Simulation summary

formula  symmetry  system  method  vacuum work function [eV]  experimental value
Sc (100) surface  #225  -  r²SCAN  3.17  Sc (phase not stated): work function 3.5 eV (polycrystal, preferred literature value)
Ga3Se4 (0001) surface  #166  -  r²SCAN+rVV10  5.16  -
SrTaSe3  P63/mmc  (10-10) surface  r²SCAN+rVV10  3.60  -
Hf5Sn2 (10-17) surface  #166  -  r²SCAN  4.10  -